First-principles data

Q: What does PET-OMat-S (machine-learned potential) give for Pt2NbSi3 (Pmc2_1)?
A: The ΔE_f is -0.63 eV atom⁻¹.